DFT results

WC predicts that a neutral Co-on-Ge antisite in SrCo₂GeN (#63) (30-atom cell, chemical potentials of the pure elements) (remark: doubtful: it includes the strain energy of another functional's geometry) has a ΔEf of 2.6 eV.
DFT (PBEsol) gives a neutral Sn interstitial in Cd4Sn5GeO16 (P-1) (26-atom cell, from the pure elements) a ΔEf of 0.3 eV.
SevenNet-0 (machine-learned potential) predicts that a neutral Cu-on-Si antisite in Cu₂SiSe₄ (#121) (35-atom cell, chemical potentials of the pure elements) has a ΔEf of 2.0 eV.
r2SCAN meta-GGA predicts that a neutral Hf-on-As antisite (site 2 of 2) in Ca₃Sc₂HfAs₆ (#12) (36-atom cell, chemical potentials of the pure elements) has a ΔEf of 2.5 eV.
DFT (PBEsol) predicts that a neutral B interstitial in Co₉B₂Ge₄ (#121) (30-atom cell, chemical potentials of the pure elements) has a ΔEf of 0.5 eV.
DFT (PBEsol) predicts that a neutral Cu-on-Pd antisite in PdCuAl₂ (#123) (32-atom cell, chemical potentials of the pure elements) has a ΔEf of 1.5 eV.
AM05 predicts that a neutral vacancy on the Sr sublattice in ordered Ba₀.₅Sr₀.₅FeO₃ (#123) (40-atom cell, chemical potentials of the pure elements) (remark: doubtful: it includes the strain energy of another functional's geometry) has a ΔEf of 8.9 eV.
DFT (PBEsol) gives a neutral Ni vacancy (next to 8 Al, 2 Ni and 4 Rh) in Rh3CoNi3Al7 (P1) (28-atom cell, from the pure elements) a ΔEf of 1.0 eV.